When gaseous Rh(allyl) (name: (allyl)rhodium) is calculated with ωB97M-V//ωB97X-D3(BJ) (remark: not checked against measurements), the vertical ionization energy is 6.93 eV, the adiabatic ionization energy is 6.83 eV and the vertical electron affinity is 0.08 eV.
When gaseous Ga(OEt)3 (name: triethoxogallium) is calculated with B2GP-PLYP-D3(BJ)//ωB97X-D3(BJ) (remark: not checked against measurements), the vertical ionization energy is 10.08 eV, the adiabatic ionization energy is 9.23 eV, the adiabatic electron affinity is 0.68 eV and the anion vertical detachment energy is 1.96 eV.